DFT results

[DFT-r2SCAN] amorphous InGaZnO4 (a-InGaZnO4), Zn atom (bonded to 4 O; to 5 O without the defect; 2.42 Å from the defect) at an O vacancy holding one H (charge -1; as H on metal; the missing O was bonded to 1 In, 2 Ga and 1 Zn; nearest metals Ga at 1.8 Å, Ga at 2.1 Å, In at 2.3 Å, Zn at 2.4 Å and In at 3.7 Å) (remark: such values missed their lab check; a learned potential made the glass; metals trap two of the electrons, and in HSE06 such forms are almost never as stable as charge +1): quadrupole coupling C_Q of ⁶⁷Zn = 20.9 MHz, field-gradient asymmetry η = 0.38